First-principles data

crystal & space group & functional & calculated band gap [eV] \\
\hline
BaSrTe$_2$ & P4/mmm & WC & 1.6 \\
Zn$_4$S$_2$SeTe & R3m & PBEsol & 0.3 \\